ordered InTe0.375Se0.5S0.125 (P3m1), neutral sulfur on the tellurium site (site 2 of 3), supercell size: 48 atoms, reference: pure elements; HSE06+D3(BJ) (remark: doubtful: it includes the strain energy of another functional's geometry); formation enthalpy -0.7 eV